DFT results

Crystal & Symmetry & Case & Theory & Remark & Result \\
\hline
GaN (gallium(III) nitride) & - & complex formed by F in an interstitial position and Si on the Ga site, charge 0, Cs symmetry, local vibrational mode: the 3rd highest of 10 found about its light atoms & PBEsol at r²SCAN's lattice & further local modes may be missing; may lie within the host's longitudinal optical band & harmonic vibrational frequency 754 cm^-1 \\
3C-SiC & F-43m & interstitial H next to interstitial H, 3C polytype, charge 0, Cs symmetry, local vibrational mode: the 3rd highest of 5, a bend or wag of H across its bond to Si & HSE06 at r²SCAN's lattice & - & harmonic vibrational frequency 1423 cm^-1 \\
bare Mo(110) & - & band of the scissor of CH2 bonded to C and three Mo (one mode per cell) at the reacting site after the step ZnEt2 → ZnEt* + Et*, 1.1 nm² cell & rev-vdW-DF2 & such values missed their lab check in r2SCAN+rVV10; the product may have lower forms & harmonic frequency 1272 cm^-1 \\
(0001) surface of β-Si$_{3}$N$_{4}$ bearing 6.0 NH$_{2}$ and 6.0 NH per square nanometer & - & band of the N-H stretch of hydrogen-bonded NH bonded to two Si (one mode per cell) at the reacting site after the step Ru(chd)(CO)3 → Ru(chd)(CO)2* + CO (chd = 1,3-cyclohexadiene), cell area 1.5 nm² & r²SCAN+rVV10 & such values missed their lab check in r2SCAN+rVV10; the product may have lower forms & harmonic frequency 3507 cm^-1; harmonic wavenumber after deuteration (H → D) 2563 cm^-1 \\